Crystal & Symmetry & Functional & Remark & ΔH_mix relative to In5AlP4Sb2 (Pm) and In5AlAs4Sb2 (Pm) [meV/atom] \\
\hline
monoclinic In5AlAsP3Sb2 & Pm & MN15 & doubtful: it includes the strain energy of another functional's geometry & -0.674 \\
In5AlAs3PSb2 & Pm & SG4 & - & 0.956 \\
monoclinic In5AlAs2P2Sb2 & Pm & SG4 & - & 2.296 \\